Simulation summary

## hydrogen interstitial close to the amorphous Al₂O₃/amorphous InGaZnO₄ interface, amorphous Al₂O₃ layer, 5.2 Å away from interface 2, bonded to 1 oxygen when the charge is +1 and to 1 aluminum when it is -1
hybrid DFT (HSE06) results
remark: one site in one model; a metastable level; this method missed its lab check; includes rebonding
vertical charge transition level above the VBM of amorphous InGaZnO₄ (charge -1 → 0): 0.22 eV
relaxation energy after the vertical transition from charge -1 to 0: 1.69 eV
mass-weighted structural difference between the equilibrium geometries in charge states 0 and -1: 15.8 amu^½ Å

## missing O atom near the interface of amorphous SiO₂ with amorphous InGaZnO₄, atomistic model 2, a-SiO₂ side, 3.0 Å from interface 2, site with 2 Si nearest neighbors
hybrid DFT (HSE06) results
remark: one site in one model; one charge is only metastable; this method missed its lab check; includes rebonding
vertical charge transition level above the VBM of amorphous InGaZnO₄ (charge +1 → +2): 0.23 eV
relaxation energy after the vertical transition from charge +1 to +2: 3.43 eV
mass-weighted structural difference between the equilibrium geometries in charge states +2 and +1: 9.2 amu^½ Å

## near-interfacial V_O in an amorphous HfO₂/InGaZnO₄ bilayer, both layers amorphous, site with 1 Ga, 1 In and 1 Zn neighbors in amorphous InGaZnO₄, 6.5 Å away from interface 2
hybrid DFT (HSE06) results
remark: one site in one model; a metastable level; this method missed its lab check; includes rebonding
vertical charge transition level above the VBM of amorphous InGaZnO₄ (charge +1 → 0): 2.80 eV
relaxation energy after the vertical transition from charge +1 to 0: 1.18 eV
vertical charge transition level above the VBM of amorphous InGaZnO₄ (charge 0 → +1): 0.43 eV
relaxation energy after the vertical transition from charge 0 to +1: 1.19 eV
mass-weighted structural difference between the equilibrium geometries in charge states +1 and 0: 7.4 amu^½ Å